Computed values

Task: estimate the r²SCAN result for monoclinic Ba1 O5 Si1 Ti1 in C2/c.
Answer: E above hull 70 meV per atom, cohesive energy per atom 6.43 eV/atom and density 4.68 g cm⁻³

Q: What does r²SCAN give for tetragonal Al2 B1 Gd1 Os2 in P4/mmm?
A: The absorptive part of the interband relative permittivity at 3 eV is 8.6 and the absorptive part of the interband relative permittivity at 5 eV is 9.9.

Task: estimate the r2SCAN+rVV10 result for ScSeCl in Pmmn.
Answer: theoretical smallest direct gap 1.73 eV

Q: What does r2SCAN+rVV10 give for RbNdS2 in R-3m?
A: The incompressibility is 45 GPa.